Calculated properties

| Compound | Case | Method | Length of the new Zn-O bond in the product [Å] |
|---|---|---|---|
| (010)-oriented β-Ga2O3 with a hydroxylated surface, 5.8 terminal and 5.8 bridge-bonded OH per nm² | reaction O-H* + O-ZnEt* → (O)2Zn* + C2H6 (later ligand exchange; following O-H* + ZnEt2 → O-ZnEt* + C2H6; the grafted Zn is bonded to one O and two OH of the surface), in-plane supercell area 1.37 nm² | r2SCAN+rVV10 | 1.98 |